First-principles data

[optB88-vdW] Br4I2Rb2Se [C2/m, #12]: frequency of the lowest Γ-point optical mode (negative values denote imaginary frequencies) = 21.76 cm^-1
[hybrid DFT (HSE06)] Se3V2 [R-3c, #167] (remark: not the ground state; doubtful): volume per atom = 18.4 A^3/atom
[DFT (r2SCAN)] GeNi3 [P63/mmc, #194], -1.2% axial strain in the [1-100] direction: avg. transverse strain εT = 0.375 %
[DFT (r2SCAN)] MgGeP2 [I-42d]: bulk elastic modulus = 72 GPa
[DFT (PBEsol)] TiZn [P4/nmm, #129]: frequency of the lowest Γ-point optical mode (negative values denote imaginary frequencies) = 129.7 cm^-1
[r2SCAN+D3(BJ)] Nb2S3Se [Pm, #6]: ⟨dNN⟩ (Nb site, 6-fold coordination) = 2.505 Å
[PBEsol+D3] AuBa2N [R-3m, #166]: formation energy from the elements = -0.55 eV atom⁻¹
[DFT (r2SCAN)] As2CaK2Mg [P-4m2, #115]: formation energy from the elements = -0.93 eV atom⁻¹